First-principles data

DFT-r2SCAN gives Pt3ZnB [R-3m, no. 166] a reflectance at 450 nm of 58 %, a reflectance at 550 nm of 58 %, a reflectance at 633 nm of 58 % and a reflectance at 650 nm of 58 %.

DFT-r2SCAN predicts that LaNi5Ge2 [Immm, no. 71] has a reflectance at 450 nm of 47 %, a reflectance at 550 nm of 55 %, a reflectance at 633 nm of 59 % and a reflectance at 650 nm of 59 %.

DFT-r2SCAN gives MnRh2Cu [P4/mmm] a reflectance at 450 nm of 66 %, a reflectance at 550 nm of 63 %, a reflectance at 633 nm of 62 % and a reflectance at 650 nm of 62 %.

DFT-r2SCAN gives EuIr2Ge2 [I4/mmm, no. 139] a reflectance at 450 nm of 38 %, a reflectance at 550 nm of 43 %, a reflectance at 633 nm of 47 % and a reflectance at 650 nm of 48 %.

r²SCAN+U predicts that CuPd2O4 [Fd-3m, no. 227] has a reflectance at 450 nm of 35 %, a reflectance at 550 nm of 58 %, a reflectance at 633 nm of 53 % and a reflectance at 650 nm of 52 %.

DFT-r2SCAN gives Sc4OsCd3 [P4/mmm, no. 123] a reflectance at 450 nm of 45 %, a reflectance at 550 nm of 47 %, a reflectance at 633 nm of 47 % and a reflectance at 650 nm of 47 %.

DFT-r2SCAN gives BaSrMgAg [F-43m] a reflectance at 450 nm of 54 %, a reflectance at 550 nm of 45 %, a reflectance at 633 nm of 30 % and a reflectance at 650 nm of 30 %.

DFT-r2SCAN predicts that La2Pt3Ga5 [Ibam, no. 72] has a reflectance at 450 nm of 45 %, a reflectance at 550 nm of 46 %, a reflectance at 633 nm of 48 % and a reflectance at 650 nm of 50 %.

DFT-r2SCAN predicts that VGaAl [Cmmm, no. 65] has a reflectance at 450 nm of 52 %, a reflectance at 550 nm of 50 %, a reflectance at 633 nm of 51 % and a reflectance at 650 nm of 51 %.

DFT-r2SCAN gives MgRhCu2 [I-4m2, no. 119] a reflectance at 450 nm of 55 %, a reflectance at 550 nm of 53 %, a reflectance at 633 nm of 57 % and a reflectance at 650 nm of 58 %.

DFT-r2SCAN gives Mg2Al17 [R-3m] a reflectance at 450 nm of 88 %, a reflectance at 550 nm of 87 %, a reflectance at 633 nm of 87 % and a reflectance at 650 nm of 87 %.

DFT-r2SCAN gives Tb2Co2I [P6_3/mmc, no. 194] a reflectance at 450 nm of 41 %, a reflectance at 550 nm of 44 %, a reflectance at 633 nm of 42 % and a reflectance at 650 nm of 41 %.

DFT-r2SCAN gives ScNiZn2 [Cmcm, no. 63] a reflectance at 450 nm of 59 %, a reflectance at 550 nm of 57 %, a reflectance at 633 nm of 53 % and a reflectance at 650 nm of 54 %.

DFT-r2SCAN predicts that Ti6FeCo [I4/mmm, no. 139] has a reflectance at 450 nm of 51 %, a reflectance at 550 nm of 53 %, a reflectance at 633 nm of 55 % and a reflectance at 650 nm of 55 %.

DFT-r2SCAN predicts that Ti3ZnIn2 [P4/mmm] has a reflectance at 450 nm of 48 %, a reflectance at 550 nm of 49 %, a reflectance at 633 nm of 50 % and a reflectance at 650 nm of 50 %.

DFT-r2SCAN gives La2NiIr [Amm2, no. 38] a reflectance at 450 nm of 55 %, a reflectance at 550 nm of 59 %, a reflectance at 633 nm of 58 % and a reflectance at 650 nm of 58 %.